Computed values

Crystal & Symmetry & Case & Method & Remark & Result \\
\hline
a-InGaZnO4 at a low density of 5.24 g/cm³ & - & O atom (neighbours Zn at 1.97 Å (which has 4 O), Zn at 1.98 Å (4 O), In at 2.15 Å (5 O), In at 2.22 Å (6 O); 2.53 Å from the defect) at an O vacancy (charge +1; the missing O was bonded to 2 In and 1 Zn; nearest metals In at 2.0 Å, In at 2.0 Å, Zn at 2.2 Å, Zn at 3.1 Å and Ga at 3.1 Å) & LAK on r2SCAN geometries & not checked against measurements; a learned potential made the glass; this form is never the stable one in HSE06 & ¹⁷O a_iso -66.5 MHz; ¹⁷O hyperfine principal value (smallest in magnitude) -55.6 MHz; oxygen-17 principal hyperfine parameter A of intermediate magnitude -55.9 MHz; largest-magnitude ¹⁷O A-tensor principal component -88.0 MHz \\
gaseous Ta(NEtMe)2 & - & name: bis(ethylmethylamido)tantalum & binary-encounter-Bethe (BEB) theory on Hartree-Fock orbitals with an ωB97M-V threshold & not checked against measurements; Hartree-Fock's electronic state may differ from DFT's & total EI cross section (50 eV) 25.2 Å²; total EI cross section (70 eV) 26.4 Å²; total EI cross section (100 eV) 25.5 Å²; total EI cross section (200 eV) 20.1 Å²; total EI cross section (500 eV) 11.7 Å²; total EI cross section (1000 eV) 7.09 Å² \\
Mo & Im-3m & Ag on Mo's site at the 1/2⟨111⟩ screw dislocation, Burgers vector 1/2⟨111⟩, line along ⟨111⟩, one defect per 8.1 Å of line & DFT-PBEsol & - & shortest interatomic distance to Ag in the bulk crystal 2.76 Å; Löwdin charge of Ag in the bulk 0.55 e \\
gaseous OsO2Cl2⁻ & - & doublet, anion of: dichlorodioxoosmium & ωB97X-D3(BJ) & - & energy of zero-point vibrations 0.205 eV; ω_min (harmonic) 60 cm^-1; maximum harmonic wavenumber ν̃_max 1000 cm^-1 \\